| compound | space group | system | method | remark | result |
|---|---|---|---|---|---|
| beta-Ga₂O₃ | C2/m, #12 | cadmium on the gallium site (CdGa), charge +1, spin 1, on the Ga site with 6 O at a mean 2.00 Å, about Cs symmetry, nucleus: Cd with 6 O at 2.06 to 2.20 Å, part of the defect, 2.17 Å from the atom with the most spin | PBEsol on HSE06 geometries | the isotropic part lacks core polarization | isotropic ¹¹¹Cd hyperfine coupling a 205 MHz; axial ¹¹¹Cd hyperfine coupling b (A∥ = a + 2b) 8.90 MHz |
| amorphous oxide with a metal composition of In:Ga:Zn = 2:1:3 | - | O atom (bonded to 2 In, 1 Ga and 1 Zn; 3.03 Å from the defect) at interstitial H (charge -1; as H on metal; nearest metals Zn at 1.7 Å, Zn at 1.7 Å, Zn at 2.5 Å, Zn at 2.7 Å and In at 3.0 Å) | DFT-r2SCAN | not checked against measurements; a learned potential made the glass; usually not the lowest form at this charge; includes a lasting rearrangement of the glass; without the cell's charged background, about 0.2 eV higher per unit of positive charge; with the core hole its sign may differ | initial-state O 1s binding-energy shift (relative to its element's mean in the defect-free film) 0.39 eV; initial-state O 1s binding-energy shift (relative to the same atom without the defect) -0.30 eV |